rev-vdW-DF2//r²SCAN+rVV10 predicts that the reaction O-[C5H13O2Si]* + MoOCl4 → O-MoOCl3* + [C5H13O2Si]Cl at a full inhibitor layer of trimethoxy(propyl)silane (bound by Si(nPr)(OMe)3 + H* → SiC5H13O2* + CH4O; 2.8 per nm²) on amorphous SiO2 with 4.1 OH per nm² (1.45 nm² cell) (remark: not checked against measurements; one patch of a glass that a learned potential made; the slab has a lower form) has a transition-state energy relative to the separated reactants of 1.57 eV, an activation energy from the adsorbed state of 2.05 eV, a ΔE$_r$ for forming the adsorbed products from the non-interacting reactants of 0.26 eV and an overall reaction energy, separated reactants to separated products of 0.89 eV.
HSE06-D3(BJ)//r²SCAN+rVV10 predicts that the reaction N-H* + Ru(cymene)(chd) → N-Ru(cymene)(chd·H)* (Ru(cymene)(chd) = (1,3-cyclohexadiene)(p-cymene)ruthenium) at a full inhibitor layer of acetylacetone (enol) (bound by Hacac + NH2* → C5H7O2* + NH3; 3.4 per nm²), less one molecule per cell, on amorphous Si3N4 with 4.3 NH2 and 4.3 NH per nm² (1.16 nm² cell) (remark: not checked against measurements; a higher saddle may lie on the way; a spectator ligand has slipped on or left its metal; from a constrained structure, not a true saddle; its edge-sharing tetrahedra may be unusually reactive; one patch of a glass that a learned potential made; the slab has a lower form) has a transition-state energy relative to the separated reactants of 4.11 eV and a ΔE$_{TS}$, inhibited minus uninhibited surface, each at its best site of 3.47 eV.
optB88-vdW//r²SCAN+rVV10 predicts that the reaction MoCl5 → MoCl4* + Cl* at a full inhibitor layer of bis(dimethylamino)dimethylsilane (bound by SiMe2(NMe2)2 + H* → SiC4H12N* + C2H7N; 1.8 per nm²), less one molecule per cell, on amorphous Al$_2$O$_3$ with 7.2 OH per 100 Å² of surface (1.11 nm² surface unit cell) (remark: not checked against measurements; one patch of a glass that a learned potential made; the slab has a lower form) has a transition-state energy relative to the separated reactants of -0.97 eV, an activation energy from the adsorbed state of 0.76 eV, a ΔE$_{TS}$, inhibited minus uninhibited surface, each at its best site of 0.61 eV and a ΔE$_r$ for forming the adsorbed products from the non-interacting reactants of -1.43 eV.
r²SCAN+rVV10 predicts that the reaction MoOF4 → MoOF3* + F* on bare W(110) slab (1.13 nm² surface unit cell) (remark: this method missed its lab check on barriers; a lower path may exist; other bonds change too) has a transition-state energy relative to the separated reactants of -4.07 eV.
r²SCAN+rVV10 gives the reaction AlCl3 → AlCl2* + Cl* at a full inhibitor layer of (dimethylamino)trimethylsilane (bound by SiMe3(NMe2) → SiC5H14N* + ½ H2; 1.9 per nm²), less one molecule per cell, on bare Ru(0001) slab (1.57 nm² surface unit cell) (remark: not checked against measurements; an unconfirmed saddle) a transition-state energy relative to the separated reactants of -2.89 eV, an activation energy from the adsorbed state of 0.06 eV and a ΔE$_{TS}$, inhibited minus uninhibited surface, each at its best site of -0.27 eV.